crystal, case, method, remark, enthalpic barrier at 298 K from infinitely separated reactants along the singlet reaction path [kJ/mol]
gas-phase oxidative addition Ru(cymene) + H2O → RuH(cymene)(OH), cymene: p-cymene, PBE0-D3(BJ)//ωB97X-D3(BJ) (ωB97X-V for some structures), the same calculation in ωB97M-V missed its lab check on activation energies, 17.4
the gas-phase reaction Ru(chd)(CO)2 + Si(OH)3(Si(OH)3) → Ru(Si(OH)3)2(chd)(CO)2, "second reactant: a molecular model of an oxygen vacancy, which is an Si-Si bond; surface modeled: silica; chd: 1,3-cyclohexadiene", r2SCAN-D4//ωB97X-D3(BJ), not checked against measurements, -23.7